First-principles data

formula	symmetry	theory	remark	alloy formation enthalpy from the Fm3̄m parent compounds RbCl and RbH [meV/atom]
Rb₂HCl	P4/mmm	rSCAN	doubtful: it includes the strain energy of another functional's geometry	26.88